Relaxed structures from a DFT study of these cases:
- interstitial C in Rh2Si (Pnma)
- off-center C on Si's site in Rh2Si (Pnma)
- interstitial C next to a vacancy of Rh in Rh2Si (Pnma)

They can include metastable forms and reference structures, such as a clean host or a free molecule. Learned potentials proposed many of the starting structures, and made any amorphous part.

A periodic cell (CRh128Si63), relaxed in r2SCAN:
192
Lattice="0 0 -14.7212 -10.9203 -7.8517 -7.3606 -10.9203 7.8517 7.3606" pbc="T T T"
Rh -11.05 -6.86 -20.652
Si -12.427 -4.912 -19.187
Si -6.974 -4.901 -19.176
Rh -10.05 -4.909 -18.916
Rh -11.785 -6.874 -17.897
Rh -13.506 -4.912 -16.964
Rh -8.044 -4.896 -16.957
Rh -10.779 -4.915 -16.165
Si -12.141 -6.869 -15.511
Si -17.57 -2.935 -15.5
Si -12.141 -2.943 -15.499
Si -6.723 -2.942 -15.527
Rh -14.519 -2.944 -15.239
Rh -9.075 -2.948 -15.233
Rh -1.78 -1.023 -14.253
Rh -12.786 -4.904 -14.208
Rh -7.32 -4.914 -14.207
Rh -18.239 -0.972 -14.191
Rh -12.784 -0.982 -14.194
Rh -7.345 -0.975 -14.206
Si -9.697 -4.913 -13.941
Si -15.158 -0.98 -13.934
Si -9.712 -0.975 -13.942
Si -4.153 -1.013 -13.946
Rh -5.555 -2.93 -13.367
Rh -11.061 -6.867 -13.287
Rh -16.518 -2.941 -13.274
Rh -11.063 -2.946 -13.273
Rh -16.516 0.984 -13.271
Rh -11.063 0.989 -13.266
Rh -5.599 0.976 -13.296
Rh -13.792 -2.939 -12.476
Rh -8.321 -2.947 -12.488
Rh -19.244 0.988 -12.479
Rh -13.785 0.989 -12.464
Rh -8.338 1.003 -12.488
Rh -2.855 0.951 -12.512
Si -12.428 -4.894 -11.829
Si -6.965 -4.907 -11.824
Si -17.89 -0.978 -11.814
Si -12.421 -0.962 -11.806
Si -6.977 -0.975 -11.831
Si -1.499 -0.984 -11.838
Si -12.43 2.944 -11.819
Si -6.962 2.95 -11.823
Rh -10.047 -4.907 -11.559
Rh -15.518 -0.983 -11.551
Rh -10.043 -0.98 -11.56
Rh -4.606 -0.977 -11.576
Rh -4.581 2.928 -11.566
Rh -15.525 2.957 -11.57
Rh -10.078 2.963 -11.514
Rh -11.796 -6.848 -10.542
Rh -17.248 -2.95 -10.522
Rh -11.78 -2.94 -10.524
Rh -6.327 -2.936 -10.543
Rh -17.249 0.987 -10.511
Rh -11.747 0.977 -10.488
Rh -6.335 0.985 -10.532
Si -14.876 -2.947 -10.256
Si -9.403 -2.945 -10.266
Si -20.333 0.968 -10.268
Si -14.89 0.971 -10.258
Si -9.38 0.989 -10.277
Si -3.949 0.972 -10.275
Rh -13.51 -4.9 -9.599
Rh -8.045 -4.903 -9.605
Rh -18.978 -0.993 -9.604
Rh -13.509 -0.982 -9.596
Rh -8.052 -0.973 -9.596
Rh -2.591 -0.983 -9.613
Rh -13.528 2.869 -9.641
Rh -8.067 2.961 -9.604
Rh -10.773 -4.908 -8.804
Rh -16.245 -0.988 -8.797
Rh -10.778 -0.991 -8.8
Rh -5.324 -0.974 -8.804
Rh -5.315 2.935 -8.81
Rh -16.214 2.985 -8.79
Rh -10.948 3.2 -8.655
Si -6.684 -2.937 -8.157
Si -6.717 0.983 -8.156
Si -12.131 -6.868 -8.148
Si -17.616 -2.948 -8.141
Si -12.142 -2.945 -8.141
Si -17.588 0.982 -8.133
Si -12.126 0.981 -8.135
Rh -14.517 -2.945 -7.874
Rh -9.054 -2.944 -7.88
Rh -19.968 0.978 -7.885
Rh -14.53 0.97 -7.868
Rh -9.117 1.026 -7.892
Rh -3.591 0.98 -7.887
Rh -14.209 4.87 -7.93
Rh -9.009 4.941 -7.874
C -12.231 4.53 -7.697
Rh -7.341 -0.971 -6.851
Rh -1.857 -0.981 -6.851
Rh -7.295 2.945 -6.854
Rh -12.781 -4.904 -6.846
Rh -7.313 -4.902 -6.845
Rh -18.254 -0.987 -6.841
Rh -12.782 -0.984 -6.843
Rh -12.85 2.87 -6.768
Si -9.688 -4.901 -6.578
Si -15.158 -0.989 -6.569
Si -9.709 -0.974 -6.583
Si -4.234 -0.977 -6.582
Si -15.215 2.946 -6.593
Si -4.243 2.943 -6.585
Si -9.719 6.871 -6.614
Si -9.63 2.945 -6.542
Rh -11.103 4.84 -6.022
Rh -16.528 -2.951 -5.917
Rh -11.057 -2.942 -5.918
Rh -5.605 -2.929 -5.929
Rh -16.525 0.969 -5.908
Rh -11.071 0.97 -5.9
Rh -5.6 0.974 -5.929
Rh -13.79 -2.949 -5.121
Rh -8.326 -2.943 -5.122
Rh -13.8 0.933 -5.078
Rh -19.255 0.979 -5.117
Rh -8.335 0.991 -5.128
Rh -2.876 0.985 -5.133
Rh -13.787 4.937 -5.114
Rh -8.332 4.894 -5.128
Si -17.898 -0.989 -4.459
Si -12.415 -0.99 -4.456
Si -6.963 -0.979 -4.467
Si -1.522 -0.966 -4.468
Si -6.966 2.935 -4.454
Si -12.443 2.928 -4.413
Rh -15.531 -1 -4.189
Rh -10.041 -0.983 -4.189
Rh -4.586 -0.982 -4.194
Rh -10.062 2.946 -4.192
Rh -4.595 2.942 -4.2
Rh -15.507 2.951 -4.207
Rh -10.058 6.859 -4.234
Rh -17.234 -2.954 -3.159
Rh -11.784 -2.948 -3.161
Rh -6.308 -2.936 -3.171
Rh -17.247 0.985 -3.163
Rh -6.321 0.97 -3.155
Rh -11.784 4.906 -3.167
Rh -11.776 0.976 -3.144
Si -14.862 -2.954 -2.902
Si -9.408 -2.946 -2.9
Si -20.349 0.968 -2.883
Si -14.885 0.982 -2.886
Si -9.401 0.982 -2.901
Si -3.953 0.99 -2.899
Si -14.877 4.915 -2.905
Si -9.413 4.909 -2.899
Rh -18.956 -0.985 -2.246
Rh -13.511 -0.98 -2.238
Rh -8.038 -0.99 -2.231
Rh -2.584 -0.915 -2.243
Rh -13.514 2.944 -2.226
Rh -8.052 2.946 -2.236
Rh -10.778 6.876 -1.451
Rh -16.237 -0.976 -1.439
Rh -10.782 -0.984 -1.436
Rh -5.275 -1.04 -1.393
Rh -16.236 2.95 -1.449
Rh -10.782 2.945 -1.433
Rh -5.319 2.936 -1.435
Si -17.587 0.984 -0.775
Si -12.141 0.981 -0.766
Si -6.678 0.968 -0.782
Si -12.13 4.907 -0.778
Rh -19.957 0.994 -0.514
Rh -14.517 0.984 -0.505
Rh -9.06 0.988 -0.518
Rh -3.582 0.972 -0.509
Rh -14.513 4.914 -0.523
Rh -9.078 4.905 -0.501
Rh -12.787 2.947 0.523
Rh -7.33 2.946 0.517
Si -9.703 2.945 0.81
Si -4.238 2.943 0.776
Si -15.165 2.953 0.774
Si -9.708 6.872 0.775
Rh -11.071 4.905 1.478
Rh -13.805 4.917 2.219
Rh -8.343 4.902 2.266
Rh -10.07 6.871 3.161
Rh -11.887 4.934 4.212
Si -14.833 4.912 4.464
Si -9.497 4.924 4.499
Rh -10.746 6.916 5.872

A periodic cell (CRh128Si63), relaxed in r2SCAN:
192
Lattice="0 0 -14.7212 -10.9203 -7.8517 -7.3606 -10.9203 7.8517 7.3606" pbc="T T T"
Rh -11.064 -6.863 -20.654
Si -12.432 -4.904 -19.186
Si -6.961 -4.905 -19.18
Rh -10.056 -4.907 -18.918
Rh -11.783 -6.857 -17.877
Rh -13.51 -4.907 -16.959
Rh -8.043 -4.899 -16.965
Rh -10.775 -4.9 -16.159
Si -12.141 -6.866 -15.498
Si -17.615 -2.944 -15.506
Si -12.141 -2.944 -15.502
Si -6.694 -2.944 -15.517
Rh -14.517 -2.944 -15.238
Rh -9.055 -2.944 -15.234
Rh -12.785 -4.905 -14.207
Rh -7.318 -4.915 -14.207
Rh -18.25 -0.98 -14.206
Rh -12.785 -0.984 -14.207
Rh -7.318 -0.974 -14.207
Rh -1.86 -0.98 -14.212
Si -9.693 -4.909 -13.937
Si -15.162 -0.983 -13.941
Si -9.693 -0.98 -13.937
Si -4.299 -0.948 -13.95
Rh -11.058 -6.864 -13.278
Rh -16.526 -2.944 -13.286
Rh -11.061 -2.944 -13.277
Rh -5.6 -2.944 -13.301
Rh -16.522 0.98 -13.281
Rh -11.058 0.975 -13.278
Rh -5.608 0.999 -13.276
Rh -13.796 -2.944 -12.481
Rh -8.329 -2.944 -12.489
Rh -19.251 0.985 -12.481
Rh -13.796 0.976 -12.49
Rh -8.335 0.985 -12.47
Rh -2.868 0.983 -12.488
Si -12.428 -4.895 -11.829
Si -6.962 -4.912 -11.824
Si -17.894 -0.981 -11.823
Si -12.428 -0.994 -11.829
Si -6.962 -0.977 -11.824
Si -1.525 -0.948 -11.773
Si -12.444 2.946 -11.808
Si -6.97 2.949 -11.817
Rh -10.05 -4.907 -11.555
Rh -15.519 -0.982 -11.559
Rh -10.05 -0.982 -11.555
Rh -4.575 -1.001 -11.562
Rh -15.506 2.945 -11.56
Rh -10.075 2.947 -11.551
Rh -4.592 2.945 -11.556
Rh -11.802 -6.854 -10.543
Rh -17.248 -2.944 -10.523
Rh -11.78 -2.944 -10.524
Rh -6.339 -2.944 -10.534
Rh -17.245 0.982 -10.524
Rh -11.802 0.966 -10.543
Rh -6.316 0.979 -10.523
Si -14.88 -2.944 -10.261
Si -9.4 -2.944 -10.264
Si -20.329 0.979 -10.265
Si -14.869 0.976 -10.264
Si -3.947 0.977 -10.264
Si -9.437 0.997 -10.242
Rh -13.513 -4.898 -9.603
Rh -8.045 -4.912 -9.603
Rh -18.979 -0.987 -9.607
Rh -13.513 -0.991 -9.603
Rh -8.045 -0.977 -9.603
Rh -2.589 -0.98 -9.583
Rh -13.508 2.909 -9.594
Rh -8.047 2.95 -9.607
Rh -10.774 -4.904 -8.804
Rh -16.248 -0.981 -8.797
Rh -10.774 -0.984 -8.804
Rh -5.314 -0.989 -8.801
Rh -16.228 2.947 -8.806
Rh -10.776 2.904 -8.835
Rh -5.321 2.946 -8.799
Si -12.133 -6.856 -8.162
Si -12.133 0.967 -8.162
Si -17.621 -2.944 -8.142
Si -12.146 -2.944 -8.144
Si -6.683 -2.944 -8.146
Si -17.606 0.975 -8.143
Si -6.677 0.983 -8.144
Rh -14.523 -2.944 -7.878
Rh -9.052 -2.944 -7.879
Rh -19.978 0.982 -7.88
Rh -14.512 0.979 -7.874
Rh -9.045 0.966 -7.875
Rh -3.598 0.983 -7.878
Rh -14.492 4.907 -7.882
Rh -9.07 4.907 -7.891
C -12.71 4.907 -7.017
Rh -12.78 2.943 -6.852
Rh -12.786 -4.903 -6.849
Rh -7.318 -4.906 -6.842
Rh -18.262 -0.989 -6.839
Rh -12.786 -0.986 -6.849
Rh -7.318 -0.983 -6.842
Rh -1.854 -0.977 -6.835
Rh -7.33 2.943 -6.845
Si -9.693 -4.902 -6.576
Si -15.161 -0.988 -6.579
Si -9.693 -0.987 -6.576
Si -4.236 -0.978 -6.582
Si -15.219 2.911 -6.589
Si -9.715 2.939 -6.622
Si -4.241 2.946 -6.58
Si -9.715 6.875 -6.622
Rh -11.048 4.907 -5.958
Rh -16.53 -2.944 -5.917
Rh -11.06 -2.944 -5.922
Rh -5.597 -2.944 -5.919
Rh -16.529 0.964 -5.915
Rh -11.064 0.974 -5.932
Rh -5.602 0.983 -5.92
Rh -13.763 4.907 -5.157
Rh -13.793 -2.944 -5.125
Rh -8.323 -2.944 -5.112
Rh -19.255 0.978 -5.109
Rh -13.788 0.98 -5.127
Rh -8.331 0.978 -5.121
Rh -2.876 0.987 -5.13
Rh -8.327 4.907 -5.125
Si -17.891 -0.986 -4.457
Si -12.432 -0.984 -4.465
Si -6.961 -0.984 -4.459
Si -6.973 2.944 -4.463
Si -1.524 -0.983 -4.448
Si -12.445 2.91 -4.413
Rh -15.512 -0.982 -4.196
Rh -10.056 -0.982 -4.197
Rh -4.586 -0.982 -4.2
Rh -10.067 2.944 -4.222
Rh -4.599 2.945 -4.199
Rh -15.495 2.964 -4.201
Rh -10.067 6.871 -4.222
Rh -17.233 -2.944 -3.16
Rh -11.792 -2.944 -3.165
Rh -6.287 -2.944 -3.164
Rh -17.237 0.984 -3.162
Rh -11.783 0.968 -3.156
Rh -6.324 0.981 -3.163
Rh -11.79 4.907 -3.161
Si -14.863 -2.944 -2.901
Si -9.418 -2.944 -2.898
Si -20.357 0.966 -2.881
Si -14.868 0.986 -2.904
Si -9.409 0.984 -2.904
Si -3.949 0.987 -2.903
Si -14.901 4.907 -2.853
Si -9.421 4.907 -2.907
Rh -18.967 -0.987 -2.246
Rh -13.51 -0.982 -2.237
Rh -8.043 -0.99 -2.243
Rh -2.588 -0.946 -2.233
Rh -13.509 2.943 -2.222
Rh -8.059 2.95 -2.247
Rh -16.241 -0.983 -1.438
Rh -10.775 -0.989 -1.438
Rh -5.308 -0.985 -1.445
Rh -10.781 2.936 -1.447
Rh -5.327 2.944 -1.437
Rh -16.234 2.952 -1.44
Rh -10.781 6.878 -1.447
Si -17.597 0.98 -0.783
Si -12.141 0.977 -0.777
Si -6.686 0.988 -0.782
Si -12.119 4.907 -0.769
Rh -19.965 0.996 -0.514
Rh -14.518 0.98 -0.517
Rh -9.058 0.981 -0.519
Rh -3.591 0.984 -0.513
Rh -14.501 4.907 -0.501
Rh -9.083 4.907 -0.509
Rh -12.774 2.94 0.526
Rh -7.341 2.952 0.522
Si -15.156 2.94 0.779
Si -9.713 2.941 0.78
Si -4.241 2.951 0.781
Si -9.713 6.873 0.78
Rh -11.064 4.907 1.475
Rh -13.792 4.907 2.225
Rh -8.344 4.907 2.269
Rh -10.075 6.867 3.17
Rh -11.851 4.907 4.229
Si -14.802 4.907 4.448
Si -9.498 4.907 4.495
Rh -10.776 6.911 5.886

A periodic cell (CRh127Si64), relaxed in r2SCAN:
192
Lattice="0 0 -14.7212 -10.9203 -7.8517 -7.3606 -10.9203 7.8517 7.3606" pbc="T T T"
Rh -11.066 -6.865 -20.625
Si -12.428 -4.909 -19.178
Si -6.963 -4.885 -19.166
Rh -10.048 -4.906 -18.916
Rh -11.793 -6.871 -17.883
Rh -13.521 -4.903 -16.967
Rh -8.046 -4.892 -16.956
Rh -10.785 -4.902 -16.176
Si -12.146 -6.863 -15.509
Si -6.752 -2.983 -15.543
Si -17.606 -2.948 -15.498
Si -12.145 -2.942 -15.505
Rh -14.518 -2.942 -15.236
Rh -9.093 -2.927 -15.228
C -3.549 -0.981 -15.231
Rh -7.258 -0.981 -14.304
Rh -12.779 -4.901 -14.211
Rh -7.382 -4.936 -14.21
Rh -18.243 -0.981 -14.203
Rh -12.785 -0.981 -14.206
Rh -1.806 -0.981 -14.235
Si -9.74 -4.912 -13.958
Si -15.16 -0.981 -13.936
Si -9.728 -0.981 -13.936
Si -4.821 -0.981 -13.868
Rh -11.069 -6.876 -13.288
Rh -5.624 -3.059 -13.327
Rh -16.521 -2.938 -13.279
Rh -11.072 -2.941 -13.269
Rh -16.521 0.976 -13.279
Rh -11.072 0.979 -13.269
Rh -5.624 1.096 -13.327
Rh -13.788 -2.94 -12.479
Rh -8.322 -2.928 -12.508
Rh -19.25 0.976 -12.474
Rh -13.788 0.977 -12.479
Rh -8.322 0.965 -12.508
Rh -2.873 0.998 -12.481
Si -12.422 -4.907 -11.824
Si -6.992 -4.919 -11.82
Si -17.879 -0.981 -11.817
Si -12.419 -0.981 -11.824
Si -7.009 -0.981 -11.818
Si -1.558 -0.981 -11.815
Si -12.422 2.944 -11.824
Si -6.992 2.956 -11.82
Rh -10.043 -4.906 -11.567
Rh -15.513 -0.981 -11.552
Rh -10.035 -0.981 -11.554
Rh -15.507 2.934 -11.564
Rh -10.043 2.943 -11.567
Rh -4.613 2.948 -11.552
Rh -4.62 -0.981 -11.548
Rh -11.793 -6.887 -10.533
Rh -17.244 -2.956 -10.518
Rh -11.772 -2.941 -10.529
Rh -6.346 -2.947 -10.526
Rh -17.244 0.993 -10.518
Rh -11.772 0.978 -10.529
Rh -6.346 0.984 -10.526
Si -14.871 -2.941 -10.255
Si -9.39 -2.945 -10.265
Si -20.34 0.977 -10.268
Si -14.871 0.978 -10.255
Si -9.39 0.982 -10.265
Si -3.966 0.981 -10.271
Rh -13.497 -4.891 -9.603
Rh -8.049 -4.912 -9.592
Rh -18.974 -0.981 -9.615
Rh -13.497 -0.981 -9.605
Rh -8.047 -0.981 -9.583
Rh -2.601 -0.981 -9.601
Rh -13.497 2.928 -9.603
Rh -8.049 2.949 -9.592
Rh -10.761 -4.88 -8.818
Rh -16.238 -0.981 -8.8
Rh -10.768 -0.981 -8.799
Rh -5.325 -0.981 -8.797
Rh -10.761 2.917 -8.818
Rh -5.326 2.949 -8.8
Rh -16.226 2.958 -8.767
Si -12.021 -6.822 -8.139
Si -17.61 -2.945 -8.148
Si -12.13 -2.931 -8.142
Si -6.671 -2.946 -8.135
Si -17.61 0.982 -8.148
Si -12.13 0.968 -8.142
Si -6.671 0.983 -8.135
Si -12.021 4.859 -8.139
Rh -14.504 -2.935 -7.88
Rh -9.042 -2.938 -7.868
Rh -19.993 0.972 -7.894
Rh -14.504 0.972 -7.88
Rh -9.042 0.975 -7.868
Rh -3.6 0.986 -7.887
Rh -14.437 4.894 -7.916
Rh -9.067 4.9 -7.869
Rh -18.255 -0.981 -6.857
Rh -1.874 -0.981 -6.878
Rh -12.752 -4.891 -6.841
Rh -7.324 -4.908 -6.829
Rh -12.775 -0.981 -6.836
Rh -7.31 -0.981 -6.825
Rh -12.752 2.928 -6.841
Rh -7.324 2.945 -6.829
Si -9.692 -4.898 -6.574
Si -15.155 -0.981 -6.577
Si -9.687 -0.981 -6.569
Si -4.247 -0.981 -6.573
Si -15.113 2.909 -6.561
Si -9.692 2.935 -6.574
Si -4.237 2.946 -6.581
Si -9.682 6.87 -6.569
Rh -16.53 -2.941 -5.932
Rh -11.047 -2.937 -5.912
Rh -5.591 -2.942 -5.909
Rh -16.53 0.978 -5.932
Rh -11.047 0.974 -5.912
Rh -5.591 0.98 -5.909
Rh -11.066 4.902 -5.904
Rh -13.8 -2.945 -5.116
Rh -8.31 -2.923 -5.097
Rh -19.257 0.971 -5.129
Rh -13.8 0.982 -5.116
Rh -8.31 0.961 -5.097
Rh -2.863 0.984 -5.146
Rh -13.793 4.891 -5.121
Rh -8.33 4.912 -5.114
Si -17.9 -0.981 -4.467
Si -12.431 -0.981 -4.46
Si -1.46 -0.981 -4.542
Si -12.428 2.946 -4.457
Si -6.92 -0.981 -4.43
Si -6.963 2.922 -4.445
Rh -15.526 -0.981 -4.2
Rh -10.062 -0.981 -4.189
Rh -4.555 -0.981 -4.186
Rh -15.533 2.941 -4.192
Rh -10.048 2.943 -4.195
Rh -4.587 2.954 -4.203
Rh -10.083 6.87 -4.202
Rh -17.257 -2.939 -3.163
Rh -11.792 -2.946 -3.168
Rh -17.257 0.976 -3.163
Rh -11.792 0.983 -3.168
Rh -11.793 4.908 -3.162
Rh -6.281 -2.948 -3.136
Rh -6.281 0.986 -3.136
Si -14.884 -2.938 -2.896
Si -9.416 -2.94 -2.899
Si -20.328 0.982 -2.903
Si -14.884 0.975 -2.896
Si -9.416 0.977 -2.899
Si -3.928 1.006 -2.949
Si -14.887 4.908 -2.91
Si -9.419 4.912 -2.908
Rh -18.964 -0.981 -2.227
Rh -13.516 -0.981 -2.243
Rh -8.026 -0.981 -2.237
Rh -2.573 -0.981 -2.233
Rh -13.521 2.94 -2.246
Rh -8.046 2.929 -2.235
Rh -10.797 -0.981 -1.451
Rh -10.785 2.939 -1.455
Rh -10.785 6.87 -1.456
Rh -16.241 -0.981 -1.439
Rh -16.246 2.94 -1.439
Rh -5.306 2.93 -1.407
Si -17.606 0.985 -0.777
Si -12.145 0.979 -0.784
Si -6.752 1.02 -0.822
Si -12.146 4.9 -0.788
Rh -3.516 0.995 -0.555
Rh -19.987 0.989 -0.508
Rh -14.518 0.979 -0.515
Rh -9.093 0.964 -0.507
Rh -14.52 4.902 -0.526
Rh -9.073 4.916 -0.533
Rh -12.779 2.938 0.51
Rh -7.382 2.973 0.512
Si -15.157 2.943 0.78
Si -9.74 2.949 0.764
Si -4.192 2.98 0.8
Si -9.706 6.87 0.77
Rh -11.069 4.913 1.433
Rh -13.783 4.905 2.215
Rh -8.337 4.917 2.232
Rh -10.035 6.87 3.163
Rh -11.793 4.924 4.189
Si -14.848 4.883 4.411
Si -9.407 4.907 4.458
Rh -10.745 6.87 5.91

A periodic cell (CRh127Si64), relaxed in r2SCAN:
192
Lattice="0 0 -14.7212 -10.9203 -7.8517 -7.3606 -10.9203 7.8517 7.3606" pbc="T T T"
Rh -11.096 -6.95 -20.668
Si -12.436 -4.913 -19.188
Si -6.957 -4.906 -19.187
Rh -10.059 -4.906 -18.925
Rh -11.778 -6.86 -17.892
Rh -13.515 -4.92 -16.969
Rh -8.039 -4.882 -16.961
Rh -10.786 -4.903 -16.155
Si -6.783 -2.944 -15.606
Si -12.15 -6.865 -15.51
Si -17.568 -2.944 -15.498
Si -12.153 -2.944 -15.504
Rh -14.526 -2.944 -15.246
Rh -9.09 -2.944 -15.225
Rh -12.799 -4.908 -14.207
Rh -7.287 -4.896 -14.193
Rh -2.007 -1.168 -14.19
Rh -18.211 -0.976 -14.203
Rh -12.799 -0.98 -14.207
Rh -7.287 -0.993 -14.193
Si -15.166 -0.969 -13.951
Si -4.325 -0.771 -13.958
Si -9.679 -4.904 -13.927
Si -9.679 -0.984 -13.927
Rh -5.158 -2.944 -13.832
Rh -11.064 -6.859 -13.283
Rh -16.502 -2.944 -13.276
Rh -11.084 -2.944 -13.277
Rh -16.507 0.998 -13.287
Rh -11.064 0.97 -13.283
Rh -5.634 1.068 -13.274
Rh -13.791 -2.944 -12.473
Rh -8.363 -2.944 -12.501
Rh -2.885 0.94 -12.484
Rh -19.241 0.999 -12.487
Rh -13.786 0.977 -12.49
Rh -8.344 0.989 -12.488
Si -12.422 -4.906 -11.824
Si -7.053 -4.912 -11.806
Si -17.888 -0.958 -11.809
Si -12.422 -0.983 -11.824
Si -7.053 -0.977 -11.806
Si -1.409 -0.956 -11.806
Si -12.445 2.937 -11.815
Si -6.978 2.953 -11.813
Rh -10.05 -4.913 -11.551
Rh -15.522 -0.977 -11.561
Rh -10.05 -0.976 -11.551
Rh -4.7 -1.016 -11.617
Rh -15.491 2.949 -11.562
Rh -10.064 2.943 -11.554
Rh -4.59 2.937 -11.546
Rh -11.79 -6.875 -10.515
Rh -17.266 -2.944 -10.522
Rh -11.765 -2.944 -10.518
Rh -6.441 -2.944 -10.537
Rh -17.236 1.001 -10.511
Rh -11.79 0.986 -10.515
Rh -6.346 0.984 -10.519
Si -14.888 -2.944 -10.258
Si -9.396 -2.944 -10.261
Si -3.968 0.92 -10.292
Si -20.324 1 -10.254
Si -14.859 0.99 -10.281
Si -9.422 0.993 -10.252
Si -4.122 -2.944 -10.171
Rh -2.589 -1.039 -9.665
Rh -13.511 -4.89 -9.618
Rh -8.072 -4.925 -9.572
Rh -18.95 -0.956 -9.575
Rh -13.511 -0.999 -9.618
Rh -8.072 -0.964 -9.572
Rh -8.056 2.946 -9.597
Rh -13.532 3.015 -9.577
Rh -10.787 -4.921 -8.795
Rh -16.239 -0.984 -8.789
Rh -10.787 -0.968 -8.795
Rh -5.322 -1.003 -8.816
Rh -5.317 2.937 -8.812
Rh -16.209 3.012 -8.789
Rh -10.799 2.954 -8.76
Si -12.16 4.907 -8.229
Si -12.144 -6.915 -8.13
Si -17.603 -2.944 -8.133
Si -12.137 -2.944 -8.137
Si -6.704 -2.944 -8.15
Si -17.596 0.995 -8.143
Si -12.144 1.027 -8.13
Si -6.68 0.975 -8.141
Rh -14.506 -2.944 -7.876
Rh -9.077 -2.944 -7.874
Rh -19.968 0.998 -7.873
Rh -14.491 0.973 -7.92
Rh -9.055 0.984 -7.864
Rh -3.595 0.969 -7.91
Rh -9.02 4.907 -7.891
Rh -1.857 -0.981 -6.855
Rh -12.776 -4.923 -6.841
Rh -7.331 -4.903 -6.845
Rh -18.272 -0.997 -6.843
Rh -12.776 -0.966 -6.841
Rh -7.331 -0.986 -6.845
Rh -7.291 2.939 -6.843
Rh -12.927 3.131 -6.829
C -14.07 4.907 -6.7
Si -9.713 -4.92 -6.576
Si -15.139 -0.995 -6.574
Si -9.713 -0.969 -6.576
Si -4.233 -0.981 -6.593
Si -15.245 2.734 -6.597
Si -4.246 2.932 -6.59
Si -9.653 2.958 -6.575
Si -9.653 6.856 -6.575
Rh -16.524 -2.944 -5.915
Rh -11.066 -2.944 -5.919
Rh -5.596 -2.944 -5.935
Rh -16.555 0.895 -5.913
Rh -5.587 0.965 -5.926
Rh -11.096 1.061 -5.947
Rh -11.005 4.907 -5.936
Rh -8.292 4.907 -5.154
Rh -13.792 -2.944 -5.126
Rh -8.33 -2.944 -5.122
Rh -19.265 0.974 -5.127
Rh -13.805 1.023 -5.124
Rh -8.321 0.964 -5.127
Rh -2.865 0.986 -5.13
Rh -13.666 4.907 -4.836
Si -17.898 -0.99 -4.452
Si -12.436 -0.976 -4.467
Si -6.957 -0.983 -4.466
Si -1.525 -0.974 -4.455
Si -12.329 2.919 -4.445
Si -6.968 2.921 -4.448
Rh -15.62 2.979 -4.256
Rh -15.51 -0.974 -4.186
Rh -10.059 -0.983 -4.204
Rh -4.571 -0.986 -4.202
Rh -9.984 2.936 -4.189
Rh -4.601 2.94 -4.2
Rh -9.984 6.878 -4.189
Rh -17.244 -2.944 -3.164
Rh -11.801 -2.944 -3.164
Rh -6.292 -2.944 -3.207
Rh -17.266 0.979 -3.158
Rh -11.778 0.972 -3.171
Rh -6.315 0.962 -3.151
Rh -11.6 4.907 -3.09
Si -14.862 -2.944 -2.906
Si -9.432 -2.944 -2.91
Si -20.342 0.97 -2.892
Si -14.888 1.043 -2.932
Si -9.404 0.963 -2.893
Si -3.939 0.973 -2.921
Si -9.254 4.907 -2.926
Rh -13.509 3.002 -2.305
Rh -2.612 -1.053 -2.217
Rh -18.977 -0.983 -2.237
Rh -13.515 -0.969 -2.248
Rh -8.039 -1.007 -2.239
Rh -8.03 2.919 -2.214
Rh -16.237 -0.974 -1.452
Rh -16.242 2.966 -1.455
Rh -10.786 -0.985 -1.434
Rh -5.289 -1.049 -1.429
Rh -10.769 2.901 -1.433
Rh -5.318 2.947 -1.428
Rh -10.769 6.913 -1.433
Si -17.601 0.988 -0.781
Si -12.15 0.976 -0.789
Si -6.676 0.968 -0.782
Si -12.129 4.907 -0.783
Rh -3.57 0.99 -0.559
Rh -19.975 0.979 -0.504
Rh -14.515 0.994 -0.549
Rh -9.048 0.965 -0.512
Rh -14.502 4.907 -0.497
Rh -9.075 4.907 -0.527
Rh -12.777 2.944 0.506
Rh -7.352 2.96 0.517
Si -15.154 2.944 0.768
Si -9.717 2.937 0.781
Si -4.219 2.958 0.787
Si -9.717 6.877 0.781
Rh -11.06 4.907 1.436
Rh -13.779 4.907 2.224
Rh -8.342 4.907 2.237
Rh -10.064 6.871 3.167
Rh -11.787 4.907 4.17
Si -14.846 4.907 4.479
Si -9.412 4.907 4.455
Rh -10.799 6.861 5.961
